r2SCAN+rVV10//rev-vdW-DF2 run on scandium trialuminide in No. 221, (110) surface, outer planes as cut: AlSc/Al2/AlSc/Al2 at depths of 0.0/1.4/2.9/4.3 Å (remark: not checked against measurements) finished: surface formation energy (at mid-range chemical potentials) = 1.85 J/m2